Calculated properties

HSE06 on r2SCAN geometries predicts that an In atom (neighbours O at 2.12, 2.13, 2.13, 2.16 and 2.23 Å; nearest metal Ga at 3.11 Å; 5.22 Å from the defect) at an O vacancy (charge +1; the missing O was bonded to 1 In, 1 Ga and 1 Zn; nearest metals In at 2.0 Å, Zn at 2.0 Å, Ga at 2.6 Å, Ga at 3.2 Å and In at 3.8 Å) in amorphous InGaZnO4 (cooled at 3 K/ps) (remark: not checked against measurements; a learned potential made the glass; it may ionize in a larger cell; this method's Ga and In couplings were 30 to 70% too small in two measured radicals; the isotropic part lacks core polarization; this form is never the stable one in HSE06) has an isotropic hyperfine interaction with the indium-115 nucleus of 71.0 MHz, a ¹¹⁵In A-tensor principal value (smallest by absolute value) of 71.0 MHz, a principal ¹¹⁵In hyperfine coupling constant of intermediate magnitude of 71.0 MHz and a largest-magnitude principal value of the ¹¹⁵In hyperfine tensor of 72.0 MHz.

LAK on r2SCAN geometries predicts that an In atom (neighbours O at 2.08, 2.10, 2.13 and 2.20 Å; nearest metal Ga at 3.16 Å; 2.15 Å from the defect) at an O vacancy (charge +1; the missing O was bonded to 1 In and 2 Ga; nearest metals Ga at 1.7 Å, In at 2.1 Å, Ga at 2.5 Å, In at 3.1 Å and Ga at 3.6 Å) in amorphous InGaO_x (In/Ga = 1/2) (remark: not checked against measurements; a learned potential made the glass; the isotropic part lacks core polarization; this form is never the stable one in HSE06) has an isotropic hyperfine interaction with the indium-115 nucleus of 1285 MHz, a ¹¹⁵In A-tensor principal value (smallest by absolute value) of 1230 MHz, a principal ¹¹⁵In hyperfine coupling constant of intermediate magnitude of 1231 MHz and a largest-magnitude principal value of the ¹¹⁵In hyperfine tensor of 1394 MHz.